First-principles data

1. Pt5Au [P4/mmm]: r²SCAN mean atomic volume 15.6 A^3/atom
2. V₂Sn₃S₇Se₃ [P3m1, no. 156]: HSE06+D3(BJ) total magnetic moment per atom 0.13 μ_B/atom